{"compound": "clean amorphous InGaZnO₄", "system": "C atom (in C6H15InN; bonded to 2 H and 2 C) of reacted (3-dimethylaminopropyl)dimethylindium (split into C6H15InN (on O) and CH3 (on In)), adsorption density 0.86 nm⁻²", "method": "HSE06 ΔSCF on r2SCAN+rVV10 geometries", "remark": "its lab check passed, but had no case like this; one small patch, and a learned potential made the glass; other products may be lower", "C 1s binding energy (referenced to the vacuum level of the adsorbate-free surface, calibrated to one measured line) [eV]": 290.88}
{"compound": "SiOCH model surface of methylated a-SiO₂ (2.8 Si-CH₃/nm², 1.4 OH/nm²)", "system": "reaction CHO2* + H2 → HCOOH + H* at a full inhibitor layer of HCOOH (bound by HCOOH + OH* → CHO2* + H2O; 1.4 per nm²), 1.45 nm² supercell", "method": "rev-vdW-DF2//r2SCAN+rVV10", "remark": "r2SCAN+rVV10 missed its lab check on layers' densities and losses; one patch of a glass that a learned potential made; the slab may have a lower form", "E_a from the adsorbed state [eV]": 1.78, "saddle-point energy relative to the isolated reactants [eV]": 1.68, "ΔE, separated reactants → adsorbed products [eV]": 0.65, "ΔE, separated reactants → separated products [eV]": 0.90, "desorption energy of the gaseous by-product [eV]": 0.25}
{"compound": "HfO₂ glass", "system": "one Ar atom, lowest-energy solute site in one amorphous cell, centred 2.24 Å from the nearest atom of the solute-free host, minimum solute–host separation r(Ar–O) = 2.58 Å", "method": "r2SCAN on r2SCAN+rVV10 geometries", "remark": "not checked against measurements; a learned potential made the glass", "incorporation energy relative to the isolated gas species (negative if bound) [eV]": 1.77}
{"compound": "Si", "system": "Cᵢ-Cᵢ complex, charge -1, C2h symmetry, local vibrational mode: the 2nd highest of 5, shared by the defect's C and C", "method": "r2SCAN", "wave number within the harmonic approximation [cm⁻¹]": 1060, "vibrational wavenumber in the harmonic approximation using a cell with 64 sites and a single k point [cm⁻¹]": 1078, "harmonic vibrational frequency with carbon-13 substituted for both of the defect's carbon-12 atoms [cm⁻¹]": 1026, "harmonic frequency with one ²⁸Si atom 1.78 Å from the defect's C replaced by ³⁰Si [cm⁻¹]": 1058}
{"compound": "Mo(110), with half a layer of O in threefold hollows (2×1)", "system": "surface O atom (bonded to 3 Mo, and to Ta of the adsorbate; 0.1 Å above the adsorbate-free surface's top heavy atom; one of 2 alike) beside reacted TaCl5 (split into Cl4Ta (on Mo and O) and Cl (on Mo)), coverage 0.89 per nm²", "method": "RPBE ΔSCF on r2SCAN+rVV10 geometries", "remark": "its lab check passed, but had no case like this; other products may be lower", "O 1s XPS peak position on a Fermi-referenced binding-energy scale calibrated with one measured line [eV]": 531.17}
{"compound": "Ru(0001) surface carrying 1.3 adsorbed sulfur atoms per nm², with no termination before adsorption", "system": "0.76 nm² surface cell", "method": "r2SCAN+rVV10", "back bonds broken per computational cell": 0.0}
{"compound": "amorphous Si₃N₄ film surface with NH₂ and NH site densities of 4.3 and 4.3 nm⁻², respectively", "system": "reaction Mo(CO)6 → Mo(CO)5* + CO at a full inhibitor layer of CF3COOH (bound by CF3COOH + NH2* → C2O2F3* + NH3; 3.4 per nm²), less one molecule per cell,, 1.16 nm² supercell", "method": "r2SCAN+rVV10", "remark": "one patch of a glass that a learned potential made; the slab has a lower form", "Bader partial charge on the reacting N atom in the transition-state structure [e]": -1.60, "Bader partial charge on the reacting Mo atom in the transition-state structure [e]": 1.42, "Bader partial charge on the reacting C atom in the transition-state structure [e]": 1.15}
{"compound": "O vacancy near an interface of the Hf₀.₅Zr₀.₅O₂/SiO₂/Si(001) stack", "system": "0.1 Å into the amorphous SiO2 from interface 2, the first interface of SiO2 with Hf0.5Zr0.5O2, total charge 0, reaction: the O vacancy + H2 → 2 H on its cations", "method": "HSE06", "remark": "one path at one site in one model; not checked against measurements", "activation energy of the forward reaction [eV]": 0.41, "energy of the transition state relative to the final state [eV]": 2.56, "energy difference between final and initial states, E_f − E_i [eV]": -2.16}